DFT results

bare Al(111), C atom (bonded to 2 O, and to Al of the surface) of intact adsorbed CO2, coverage 0.91 per nm² by r²SCAN ΔSCF on r²SCAN+rVV10 geometries (remark: its lab check passed, but had no case like this; at best metastable, as a reacted form is lower) => BE(C 1s) relative to the Fermi edge with single-line experimental calibration 285.93 eV
bare anatase TiO2(101), C atom (in C9H21O3Ti; bonded to H, O and 2 C; C-O 1.41 Å, C-C 1.52 Å) of the adsorbed product of the step Ti(OiPr)4 → Ti(OiPr)3* + OiPr*, coverage 0.86 per nm² by PBEsol ΔSCF on r²SCAN+rVV10 geometries (remark: its lab check passed, but had no case like this; the product may have lower forms) => BE(C 1s) relative to E_vac of the surface prior to adsorption (single-line experimental calibration) 292.54 eV
bare hexagonal La₂O₃(0001) surface, C atom (bonded to 3 H and Si; one of 2 alike) of intact adsorbed SiMe2(NMe2)2, adsorbed at an areal density of 0.83/nm² by PBEsol ΔSCF on r²SCAN+rVV10 geometries (remark: its lab check passed, but had no case like this; a little less sure, as it converged slowly) => BE(C 1s) relative to E_vac of the surface prior to adsorption (single-line experimental calibration) 288.22 eV
hydroxylated (1-102) surface of α-Al₂O₃ with OH coverages of 4.1 nm⁻² (terminal) and 4.1 nm⁻² (bridging), C atom (bonded to H and 2 C; one of 5 alike) of intact adsorbed aniline, adsorbed at an areal density of 0.82/nm² by HSE06 ΔSCF on r²SCAN+rVV10 geometries => BE(C 1s) relative to E_vac of the surface prior to adsorption (single-line experimental calibration) 289.77 eV
HfO₂ (amorphous, 6.7 surface OH per nm²), C atom (in C6H17HfN2O; bonded to 3 H and N; one of 2 alike) of the adsorbed product of the step O-Hf(NEtMe)3* + H2O → O-Hf(NEtMe)2(OH)* + HNEtMe (earlier: Hf(NEtMe)4 binds at O-H and loses NEtMe as HNEtMe), adsorbed at an areal density of 0.84/nm² by PBEsol ΔSCF on r²SCAN+rVV10 geometries (remark: its lab check passed, but had no case like this; one small patch, and a learned potential made the glass; the product may have lower forms) => BE(C 1s) relative to E_vac of the surface prior to adsorption (single-line experimental calibration) 289.60 eV
β-Si₃N₄ (10-10) surface without adsorbates, C atom (bonded to 3 H and Si; C-Si 1.84 Å; one of 2 alike) of intact adsorbed SiMe3(NMe2), adsorbed at an areal density of 0.76/nm² by r²SCAN ΔSCF on r²SCAN+rVV10 geometries (remark: its lab check passed, but had no case like this; a bond of the surface opens) => BE(C 1s) relative to E_vac of the surface prior to adsorption (single-line experimental calibration) 289.93 eV
hydroxylated monoclinic ZrO₂ (-111) facet with 4.5 μ-OH groups per nm², C atom (in C12H10Co2O6; bonded to 3 C and Co) of reacted dicobalt hexacarbonyl tert-butylacetylene (rearranged), adsorbed at an areal density of 0.75/nm² by r²SCAN ΔSCF on r²SCAN+rVV10 geometries (remark: its lab check passed, but had no case like this; other products may be lower) => BE(C 1s) relative to E_vac of the surface prior to adsorption (single-line experimental calibration) 289.82 eV
SiO₂ (amorphous, 4.1 surface OH per nm²), C atom (in C6H16N2Zr; bonded to 3 H and N; one of 2 alike) of the adsorbed product of the step O-H* + O-Zr(NEtMe)3* → (O)2Zr(NEtMe)2* + HNEtMe (earlier: Zr(NEtMe)4 binds at O-H and loses NEtMe as HNEtMe), adsorbed at an areal density of 0.69/nm² by r²SCAN ΔSCF on r²SCAN+rVV10 geometries (remark: its lab check passed, but had no case like this; one small patch, and a learned potential made the glass; the surface is metastable, as it has a lower form; the product may have lower forms) => BE(C 1s) relative to E_vac of the surface prior to adsorption (single-line experimental calibration) 290.80 eV
4H-SiC (11-20), clean, surface C atom (bonded to 3 Si, and to C of the adsorbate; level with the adsorbate-free surface's top heavy atom) beside reacted InMe3 (split into CH3In (on C and Si), CH3 (on Si) and CH3 (on C)), adsorbed at an areal density of 0.93/nm² by r²SCAN ΔSCF on r²SCAN+rVV10 geometries (remark: its lab check passed, but had no case like this; other products may be lower) => BE(C 1s) relative to E_vac of the surface prior to adsorption (single-line experimental calibration) 288.16 eV, carbon 1s core-electron binding energy shift (ΔCEBE) from the same level in the substrate 0.35 eV, initial-state part of BE(C 1s) − BE(substrate C 1s) 0.12 eV, final-state relaxation term in BE(C 1s) − BE(substrate C 1s) 0.23 eV
OH- and H-passivated Si(100)-2×1 (one of each per dimer, OH lining one side of the row and H the other), C atom (in a molecule with no bond to the surface; bonded to H, C and N; one of 2 alike) of intact adsorbed 1,3-dimethylimidazol-2-ylidene, adsorbed at an areal density of 0.85/nm² by PBEsol ΔSCF on r²SCAN+rVV10 geometries (remark: the surface is metastable, as it has a lower form; at best metastable, as a reacted form is lower) => BE(C 1s) relative to E_vac of the surface prior to adsorption (single-line experimental calibration) 291.27 eV
bare InP(110), C atom (in CH3; bonded to 3 H, and to In of the surface) of the adsorbed product of the step InMe3 → InMe2* + Me*, coverage 0.68 per nm² by r²SCAN ΔSCF on r²SCAN+rVV10 geometries (remark: its lab check passed, but had no case like this; the product may have lower forms) => BE(C 1s) relative to E_vac of the surface prior to adsorption (single-line experimental calibration) 287.83 eV
Ta₂O₅ (amorphous, 4.7 surface OH per nm²), C atom (in C6H16HfN2; bonded to 3 H and C; one of 2 alike) of the adsorbed product of the step O-H* + O-Hf(NEtMe)3* → (O)2Hf(NEtMe)2* + HNEtMe (earlier: Hf(NEtMe)4 binds at O-H and loses NEtMe as HNEtMe), adsorbed at an areal density of 0.79/nm² by HSE06 ΔSCF on r²SCAN+rVV10 geometries (remark: its lab check passed, but had no case like this; one small patch, and a learned potential made the glass; the surface is metastable, as it has a lower form; the product may have lower forms) => BE(C 1s) relative to E_vac of the surface prior to adsorption (single-line experimental calibration) 289.44 eV
clean NiAl(110), C atom (bonded to 2 H, N and C) of intact adsorbed EtNH2, adsorbed at an areal density of 1.08/nm² by r²SCAN ΔSCF on r²SCAN+rVV10 geometries (remark: its lab check passed, but had no case like this; the hole is probably overscreened in this small cell) => BE(C 1s) relative to the Fermi edge with single-line experimental calibration 286.30 eV
bare Pd(111), C atom (in C2H5; bonded to 3 H and C; one of 2 alike) of reacted AlEt3 (split into C2H5Al (on Pd) and 2 × C2H5 (on Pd)), coverage 0.95 per nm² by RPBE ΔSCF on r²SCAN+rVV10 geometries (remark: its lab check passed, but had no case like this; other products may be lower) => BE(C 1s) relative to the Fermi edge with single-line experimental calibration 283.96 eV
pristine Ta(110), C atom (bonded to 3 H and N; one of 6 alike) of intact adsorbed HfCp(NMe2)3, adsorbed at an areal density of 0.81/nm² by RPBE ΔSCF on r²SCAN+rVV10 geometries (remark: its lab check passed, but had no case like this; partly dissociated, with a bond stretched by over 18%) => BE(C 1s) relative to the Fermi edge with single-line experimental calibration 285.68 eV
bare Ru(0001), C atom (bonded to O and Co, and to 3 Ru of the surface) of intact adsorbed Co(CO)3(NO), coverage 0.99 per nm² by PBEsol ΔSCF on r²SCAN+rVV10 geometries (remark: its lab check passed, but had no case like this; partly dissociated, with a bond stretched by over 18%) => BE(C 1s) relative to the Fermi edge with single-line experimental calibration 285.64 eV